Computed values

Within r2SCAN + dilute-defect thermodynamics, Al8Mo3 [C2/m] (0.2 at.% excess Al, cell with β = 101°) (remark: this method missed its lab check on diffusion in compounds; a lower path may exist) is found to have an effective activation energy at 300 °C of diffusion by the Mo antisite-vacancy pair, formation plus migration (along c) of 8.01 eV and an effective activation energy at 300 °C of diffusion by the Mo interstitial, formation plus migration (along c) of 8.18 eV.